{"formula": "ZnTe, doped with 10^17.9 cm⁻³ Na, grown at 700 °C with anion share 0.1", "xc": "VASP (PBEsol)", "remark": "in holes, at the solubility limit", "log10 of the doping limit per cm³": 17.69}
{"formula": "GaAs–GaP alloy (50% GaP) doped with Be to 10^18.55 cm⁻³, grown at 800 °C, anion share 0.57 and a hydrogen partial pressure of 10^−1 bar, with a post-growth anneal at 550 °C", "xc": "Our DFT code (r²SCAN)", "remark": "in holes, at the solubility limit", "log10 of the doping limit per cm³": 20.32}
{"formula": "gallium-doped silicon with a dopant concentration of 10^20.4 cm⁻³, grown at 650 °C under a hydrogen partial pressure of 10^0 bar", "xc": "Our DFT code (r²SCAN)", "remark": "in holes, at the solubility limit", "log10 of the doping limit per cm³": 19.54}
{"formula": "4H-SiC crystal grown in hydrogen (10^−1 bar, 1300 °C, anion share 1) with Al incorporated at 10^17.2 cm⁻³", "xc": "VASP (PBEsol with hybrid band edges)", "remark": "hydrogen from H2 or its compound with the anion, whichever gives it the lower chemical potential; in holes, at the solubility limit", "log10 of the doping limit per cm³": 16.44}
{"formula": "GaAs doped to 10^19.2 cm⁻³ with beryllium, grown at 900 °C in 10^−1 bar of hydrogen with the anion chemical potential a fraction 0.7 of the way from the anion-poor to the anion-rich limit, and subsequently annealed at 400 °C", "xc": "HSE (33% exact exchange) defect energies in mass action", "remark": "in holes, at the solubility limit", "log10 of the doping limit per cm³": 19.91}
{"formula": "gallium-doped germanium grown at 800 °C with a dopant concentration of 10^20.07 cm⁻³", "xc": "Our DFT code (r²SCAN)", "remark": "in holes, at the solubility limit", "log10 of the doping limit per cm³": 20.88}
{"formula": "CdTe with 10^19.5 sodium dopant atoms per cubic centimetre, synthesized at 900 °C with the anion share set to 1", "xc": "VASP (PBEsol with hybrid band edges)", "remark": "in holes, at the solubility limit", "log10 of the doping limit per cm³": 17.34}
{"formula": "GaSb–AlSb alloy (40% AlSb) doped with Zn to 10^18 cm⁻³, grown at 520 °C, anion share 0.5 and a hydrogen partial pressure of 10^−3 bar, with a post-growth anneal at 350 °C", "xc": "VASP (PBEsol with hybrid band edges)", "remark": "in holes, at the solubility limit", "log10 of the doping limit per cm³": 19.78}